Calculated properties

* amorphous 5:1:3 indium-gallium-zinc oxide, O atom (bonded to 4 In; 3.99 Å from the defect) at an O vacancy holding one H (charge +1; as H on metal; the missing O was bonded to 3 In and 1 Zn; nearest metals Zn at 1.9 Å, In at 2.1 Å, In at 2.2 Å, In at 2.8 Å and Zn at 3.0 Å): LAK on r2SCAN geometries (remark: such values missed their lab check; a learned potential made the glass) ¹⁷O QCC (C_Q) -2.36 MHz
* alpha-quartz SiO2 (space group P3221), Os on Si's site, charge +2, spin 1, about C2 symmetry, nucleus: Si with 4 O at 1.58 to 1.72 Å, 3.27 Å from the atom with the most spin, mean of 2 alike: PBEsol on HSE06 geometries (remark: the ground state is unsure) ∫(ρ↑ − ρ↓) dV over the atom's Voronoi cell 0.007 electrons
* amorphous 2:2:1 indium-gallium-zinc oxide, O atom (neighbours Ga at 1.91 Å (which has 5 O), Zn at 2.08 Å (4 O), In at 2.16 Å (6 O), In at 2.17 Å (6 O)), pristine, quenched model 7, 1 eV broadening, energies calibrated against the measured ZnO peak: r2SCAN with half a core hole (remark: such values missed their lab check; a learned potential made the glass) O K-edge absorption threshold (taken at a cross-section of 0.25 Mb) 532.33 eV, O K-edge XAS centroid (528–548 eV) 538.83 eV, 1st peak energy in O K-XANES (of 2 peaks) 535.0 eV, O K-edge photoabsorption peak location (no. 2 of 2) 539.5 eV
* amorphous In-Zn-O with In:Zn = 1:3, 81 O atoms, pristine, quenched model 5: DFT-r2SCAN (remark: not checked against measurements; a learned potential made the glass) mean initial-state O 1s core-level shift (CLS) of the 4 sites with 2 In and 1 Zn nearest neighbours, relative to the mean binding energy of all O sites -0.29 eV, mean initial-state O 1s core-level shift (CLS) of the 20 sites with 2 In and 2 Zn nearest neighbours, relative to the mean binding energy of all O sites -0.01 eV, mean initial-state O 1s core-level shift (CLS) of the 5 sites with 3 In and 1 Zn nearest neighbours, relative to the mean binding energy of all O sites -0.01 eV, mean initial-state O 1s core-level shift (CLS) of the 24 sites with 1 In and 3 Zn nearest neighbours, relative to the mean binding energy of all O sites 0.08 eV, mean initial-state 1s binding energy of the 19 O atoms bound to 4 Zn minus that of all O atoms 0.04 eV